| Compound | Space group | System | Functional | Remark | Result |
|---|---|---|---|---|---|
| BaZnGeSe4 | Ama2 | - | HSE06 hybrid DFT | - | κ$_L$ along the highest-κ$_L$ direction (BTE, HSE06, 300 K) 2.51 W/(m·K) |
| intermetallic WAl$_4$ | Cmmm | - | r²SCAN, from the Fermi surface | - | directionally averaged Drude plasma energy 5.14 eV |
| copper zinc tungsten oxide CuZnW$_2$O$_8$ | P$\bar{1}$ | - | HSE06, on the structure from r²SCAN, of the electrons alone, at long wavelengths | - | refractive index n 2.176; optical anisotropy Δn 0.199 |
| BaAg$_2$GeTe$_4$ | I222 | (011) face | r2SCAN meta-GGA | perhaps lowered by a distortion | surface energy 0.3 J/m2 |